DFT-LDA run on PtO (F-43m) (remark: doubtful: it includes the strain energy of another functional's geometry) finished: energy relative to the P42/m phase = 877.6 meV atom⁻¹